Calculated properties

With PBEsol ΔSCF on r²SCAN+rVV10 geometries, we obtain for a C atom (in C2H5OSb; bonded to 2 H, O and C) of the adsorbed product of the step O-Sb(OEt)2* + H → O-Sb(OEt)* + EtOH (earlier: Sb(OEt)3 binds at O-H and loses OEt as EtOH) on silanol-terminated SiO2 (α-cristobalite, (101) face) with 4.9 single ≡Si–OH sites per nm² (coverage 0.61 per nm²) (remark: not checked against measurements; the product may have lower forms; less sure, as electrons probably drifted into a level that the hole pulls down) a core-level C 1s binding-energy shift (relative to C bonded to 2 H, O and C in gaseous Sb(OEt)3) of -0.19 eV.
Calculations on a C atom (in C4H13N2Si; bonded to 3 H and N; one of 4 alike) of reacted SiH(NMe2)3 (split into C4H13N2Si (on Hf and O) and C2H6N (on Hf)) on clean (001)-oriented monoclinic HfO2 surface (coverage 0.95 per nm²) with r²SCAN ΔSCF on r²SCAN+rVV10 geometries (remark: not checked against measurements; the surface is metastable, as it has a lower form; other products may be lower) yield a core-level C 1s binding-energy shift (relative to C bonded to 3 H and N in gaseous SiH(NMe2)3) of 0.18 eV, an initial-state part of the C 1s shift (relative to C bonded to 3 H and N in gaseous SiH(NMe2)3) of 1.06 eV and a final-state (screening) part of the C 1s shift (relative to C bonded to 3 H and N in gaseous SiH(NMe2)3) of -0.88 eV.
With r²SCAN ΔSCF on r²SCAN+rVV10 geometries, we obtain for a C atom (in C5H7O2; bonded to H and 2 C) of reacted acetylacetone (enol) (split into C5H7O2 (on Al) and H (on O)) on hydroxylated α-Al2O3(1-102), with 4.1 terminal OH and 4.1 bridging OH per nm² (coverage 0.82 per nm²) (remark: not checked against measurements; other products may be lower) a core-level C 1s binding-energy shift (relative to C bonded to H and 2 C in gaseous Hacac) of -0.57 eV, an initial-state part of the C 1s shift (relative to C bonded to H and 2 C in gaseous Hacac) of 0.57 eV and a final-state (screening) part of the C 1s shift (relative to C bonded to H and 2 C in gaseous Hacac) of -1.14 eV.
Calculations on a C atom (in a molecule with no bond to the surface; bonded to 2 H and 2 C; one of 2 alike) of intact adsorbed Ru(EtCp)2 on β-Si3N4(0001) with 6.0 NH2 and 6.0 NH per nm² (coverage 0.67 per nm²) with r²SCAN ΔSCF on r²SCAN+rVV10 geometries (remark: not checked against measurements) yield a core-level C 1s binding-energy shift (relative to C bonded to 2 H and 2 C in gaseous Ru(EtCp)2) of -1.03 eV, an initial-state part of the C 1s shift (relative to C bonded to 2 H and 2 C in gaseous Ru(EtCp)2) of -0.23 eV and a final-state (screening) part of the C 1s shift (relative to C bonded to 2 H and 2 C in gaseous Ru(EtCp)2) of -0.80 eV.